First-principles data

With MACE-MPA-0 (machine-learned potential), we obtain for ordered W2SnTe0.5S3.5Se2 (P1, No. 1) (remark: doubtful: it includes the strain energy of another functional's geometry) an energy of mixing from W2SnS4Se2 and W2SnTe4Se2 in the Cm structure of 4.039 meV/atom.